DFT results

| formula | space group | system | functional | remark | result |
|---|---|---|---|---|---|
| o-HfO2 | Pca21 | magnesium-magnesium pair (Mg_Hf–Mg_Hf), charge -1, spin 1/2, about C1 symmetry, nucleus: Mg with 6 O at 2.05 to 2.30 Å, part of the defect, 3.19 Å from the atom with the most spin | PBEsol on HSE06 geometries | this charge is never the stable one; the electron may be partly the host's own; the isotropic part lacks core polarization | isotropic ²⁵Mg hyperfine coupling a -0.91 MHz; axial ²⁵Mg hyperfine coupling b (A∥ = a + 2b) -0.47 MHz |
| clean Rh(111) | - | band of the symmetric N-C stretch of CH3 bonded to N (one mode per cell) at the reacting site before the step NMe2* + H* → HNMe2 (earlier: HNMe2 dissociates at a bond to H), simulation cell of 1.0 nm² | rev-vdW-DF2 | not checked against measurements | infrared intensity (per cell, field normal to the surface) 4.8 km/mol |
| zinc-blende GaAs | F-43m | As on Ga's site next to Be on Ga's site, charge +1, Cs symmetry, local vibrational mode: the 3rd highest of 3 | HSE06 at r2SCAN's lattice | - | harmonic wavenumber (64-site cell, one k-point) 426 cm-1 |
| α-Al2O3 | R-3c | Ga on Al's site next to La on Al's site, charge -1, spin 1/2, about C1 symmetry, nucleus: Al with 6 O at 1.84 to 1.98 Å, 3.67 Å from the atom with the most spin | DD-PBE0 on HSE06 geometries | this charge is never the stable one | net spin on the atom (in its Voronoi cell) 0.002 electrons |
| gas-phase dissociation Cu(acac)(py) → Cu(py) + acac | - | acac: acetylacetonato, py: pyridine | B2GP-PLYP-D3(BJ)//ωB97X-D3(BJ) | not checked against measurements | bond dissociation energy at 0 K 4.33 eV |
| reaction Ir(cod)(Cp)* → Ir(cod)* + (Cp)* on Ir(211) | - | cod: 1,5-cyclooctadiene | optB88-vdW//rev-vdW-DF2 | the same calculation in rev-vdW-DF2 missed its lab check; the path may rise further; only an estimate, as no saddle converged | energy of the transition state relative to the gas-phase reactant -2.63 eV |
| glassy GeSe2 | - | one HCl molecule, at one cell's bottleneck, in a ring of 10 Ge and 10 Se atoms, centred 2.49 Å from the nearest atom of the undisturbed glass, closest contact H to Se 2.03 Å, at the transition state | r2SCAN+rVV10 | a learned potential made the glass | harmonic wavenumber of the guest with the glass held still (highest mode) 2030 cm-1; harmonic wavenumber of the guest with the glass held still (2nd highest mode) 590 cm-1; harmonic wavenumber of the guest with the glass held still (3rd highest mode) 550 cm-1; harmonic wavenumber of the guest with the glass held still (4th highest mode) 200 cm-1; harmonic wavenumber of the guest with the glass held still (5th highest mode) 120 cm-1 |
| quartz (SiO2) | P3221 | hafnium-zirconium pair (Hf_Si–Zr_Si), lowest formation energy configuration for each q | DFT-HSE06 | the pair may not be bound; the supercell may bias an open shell's anisotropy; depends on the cell's size; not checked against measurements | transition level above the valence band top at a hydrostatic volume change of -1.5% (+1/0) 0.616 eV; transition level above the valence band top at a hydrostatic volume change of +1.5% (+1/0) 0.472 eV; transition level above the valence band top at -2% biaxial strain in the (001) plane (+1/0) 0.717 eV; transition level above the valence band top at +2% biaxial strain in the (001) plane (+1/0) 0.349 eV; transition level above the valence band top at -1% strain under uniaxial stress along [100] in the most favourable orientation (+1/0) 0.596 eV; transition level above the valence band top at +1% strain under uniaxial stress along [100] in the most favourable orientation (+1/0) 0.478 eV |